Computed values

compound; space group; theory; result
Ga₂In₃AsP₄; #160; DFT-r2SCAN; "frequency of the lowest Γ-point optical mode (negative values denote imaginary frequencies) 39.69 1/cm; average lattice thermal conductivity at 300 K 21.64 W m⁻¹ K⁻¹; κL perpendicular to c at 300 K 24.23 W m⁻¹ K⁻¹; average lattice thermal conductivity of the isotopically pure crystal at 300 K 21.89 W m⁻¹ K⁻¹"
HfZrInAl; P4mm; DFT-r2SCAN; "average DOS within approximately ±0.2 eV of the Fermi level 0.665 states/eV per atom; mean magnitude of the group velocity on the Fermi surface 4.222 10⁵ m/s; orientationally averaged unscreened plasma frequency 4.679 eV; basal-plane Drude plasma energy ħω_p 5.386 eV; free-carrier plasma energy in the c direction 2.771 eV; mean ρ0 × λ over crystal directions 12.07 10⁻¹⁶ Ω m²"